Simulation summary

| Crystal | Space group | System | Theory | Remark | Result |
|---|---|---|---|---|---|
| SrNa2SiS3Se | Cm, monoclinic | - | HSE06 hybrid DFT | - | transverse speed of sound in a polycrystal 2.446 km/s; elastic Debye temperature 281.3 K |
| Pb2Ga2O5 | Ima2 | - | TM | - | formation energy -1.54 eV per atom |
| Zr2VAl3 | R-3m, rhombohedral | uniaxial strain ε = +1.2% along [0001] | r2SCAN meta-GGA | without LO-TO splitting | highest zone-center phonon frequency 462 cm⁻¹ |
| ErScO2 | R-3m, rhombohedral | - | WC | - | net magnetic moment 0.67 μB per atom |
| CdSnTe2 | R-3m, rhombohedral | - | DFT-LDA | - | density of states within about 0.2 eV of the Fermi level 0.187 states/eV per atom |
| MgMnCr4Se8 | F-43m | - | MACE-MPA-0 (machine-learned potential) | - | longitudinal speed of sound in a polycrystal 4.290 km/s; transverse speed of sound in a polycrystal 2.021 km/s; elastic Debye temperature 241.3 K |
| InGa2P3 | Cmc21, orthorhombic | -2.4% isotropic strain within the (100) plane | DFT (PBEsol) | without LO-TO splitting | highest zone-center phonon frequency 398 cm⁻¹ |
| HfZr3F8 | R3m, rhombohedral | - | SevenNet-0+D3(BJ) (machine-learned potential) | - | formation energy -2.69 eV per atom |
| Sn3Si2 | R3m, rhombohedral | - | PET-OMAD-S (machine-learned potential) | - | shear modulus (Hill average) 24.31 GPa; Young's modulus (Hill average) 63.24 GPa; elastic constant C11 89.05 GPa; elastic constant C12 36.59 GPa; elastic constant C13 31.34 GPa; elastic constant C33 99.87 GPa |
| KCuS | Pnma | - | PET-OMAD-S (machine-learned potential) | - | lowest optical phonon at the zone centre (negative if imaginary) 23.56 cm⁻¹ |
| CuNi2InSb | P3m1, trigonal | - | DFT (PBEsol) | without LO-TO splitting | highest zone-center phonon frequency 270 cm⁻¹ |
| CuSn2GaO4 | C2/m, monoclinic | - | HSE06 hybrid DFT | - | formation energy -1.24 eV per atom |
| Lu6CoRhNi4 | I4/mmm, tetragonal | - | r2SCAN meta-GGA | - | net magnetic moment 0.07 μB per atom |
| Cd5STe4 | I-4 | +2.25% shear strain between [001] and [110] | PET-OMat-S (machine-learned potential) | - | lowest optical phonon at the zone centre (negative if imaginary) 40.48 cm⁻¹ |
| CdSnSSe | P-6m2, hexagonal | - | HSE06 hybrid DFT | - | volume 24.1 Å³ per atom |
| CuAlI4 | I-4, tetragonal | - | N12 | - | bulk modulus 4 GPa |